Calculated properties

According to sX-LDA, the (101) Rb2PdBr4Cl2 surface (I4/mmm) (5.9 Å film) has an electron affinity of 5.45 eV. At the DFT-PBEsol level, Ga4Al2PSb5 (Cm) shows a volume of 27.3 Å³ per atom. According to r2SCAN+rVV10, Ge3Sb2Se3Te3 (P1) (remark: doubtful: the average over energy may be far from the value at the Fermi level itself, and can even change the other way) has a density of states within about 0.4 eV of the Fermi level of 0.211 states/eV per atom. According to DFT (r2SCAN), a neutral Pb monovacancy (V_Pb) (site 4 of 4) in Pb3Se2Te (P2/m) (24-atom cell) has a mean outward shift of the defect site's first shell of neighbours of 0.068 Å and a largest shift of a host atom of 0.195 Å. According to DFT (r2SCAN), a Mg substitutional on Bi (Mg_Bi) in Zr2BiAs (P63/mmc) (1 in 8) has a lattice constant a of 3.932 Å, a lattice constant c of 13.80 Å, a mean distance from the doped site to its 6 nearest neighbours of 3.114 Å and a change in volume per atom of -0.131 %. According to DFT (LDA), the (110) MgScNiCu surface (F-43m) (6.6 Å film) has a work function of 3.46 eV. According to HSE03, the (001) LaIrZn surface (Pnma) (12.3 Å film) has a work function of 2.45 eV. According to DFT (r2SCAN), FeCu4Pd4 (I4/mmm) has a density of states within about 0.4 eV of the Fermi level of 0.467 states/eV per atom, a spin polarisation near the Fermi level of -38.06 % and a largest spin moment on one atom of 3.445 μB. At the DFT (LDA) level, the (010) CaMg2S3 surface (Immm) (8.1 Å film) (remark: doubtful: it includes the strain energy of another functional's geometry) shows a surface energy of 0.55 J/m². At the r2SCAN+D3(BJ)-ATM level, a Na substitutional on Si (Na_Si) in Mn5Si3-type Y5Si3 (16.7% Na) shows a density of states within about 0.4 eV of the Fermi level of 0.741 states/eV per atom. At the r2SCAN+SOC level, a neutral native Cd interstitial (Cd_i) in Ra2CdBi2 (Ibam) (30-atom cell, from the pure elements) (remark: doubtful: it includes the strain energy of another functional's geometry) shows a formation energy of 1.01 eV. According to DFT-PBEsol, a Be substitutional on In (Be_In) (11-fold site) in Pt2In3 (P-3m1) (1 in 18) has a density of states within about 0.4 eV of the Fermi level of 0.256 states/eV per atom. According to DFT (LDA), Mg7Sc (I4/mmm) has a density of states within about 0.4 eV of the Fermi level of 0.572 states/eV per atom. At the hybrid DFT (HSE06) level, Mg3Ir2RhSn3 (P-62m) shows a density of states within about 0.4 eV of the Fermi level of 0.343 states/eV per atom. At the r2SCAN+rVV10 level, a Bi substitutional on Te (Bi_Te) (site 4 of 4) in Ge8SSe3Te4 (Pm) (1 in 8) shows a lattice constant a of 8.406 Å, a lattice constant b of 4.026 Å, a lattice constant c of 11.77 Å, a mean distance from the doped site to its 6 nearest neighbours of 2.974 Å and a change in volume per atom of -0.381 %. At the DFT (LDA) level, a neutral Sb monovacancy (V_Sb) (site 6 of 7) in InAl6Sb7 (R3m) (42-atom cell) (remark: doubtful) shows a net spin moment of the cell of 0.112 μB and a largest spin moment on one atom of 0.008 μB. According to PET-OMat-S (machine-learned potential), ordered SnS0.2Se0.8 (C2/m) has a volume of 27.2 Å³ per atom. At the DFT-PBEsol level, a neutral Pt monovacancy (V_Pt) in PtPd4Cu3 (Pmma) (32-atom cell, from the pure elements) shows a formation energy of 1.61 eV. At the hybrid DFT (HSE06) level, Ba5Se2S2Te (Immm) shows a formation energy of -2.22 eV per atom. At the DFT (r2SCAN) level, a neutral Zr monovacancy (V_Zr) (6-fold site) in Zr3Pd4Ge2Si2 (C2/m) (33-atom cell) shows a density of states within about 0.4 eV of the Fermi level of 0.344 states/eV per atom. At the HSE03 level, SrLiBiTe3 (P21/m) shows a calculated band gap of 1.60 eV. According to BLYP, BaCaIrZn6 (P3m1) (remark: doubtful: it includes the strain energy of another functional's geometry) has a formation energy of -0.30 eV per atom. According to HISS, the (100) Ba2TaAs3 surface (Cmcm) (12.8 Å film) (remark: doubtful: it includes the strain energy of another functional's geometry) has a surface energy of 0.59 J/m². At the rSCAN level, the (110) RbHgBr3 surface (C2/m) (8.3 Å film) (remark: doubtful: it includes the strain energy of another functional's geometry) shows a surface energy of 0.09 J/m².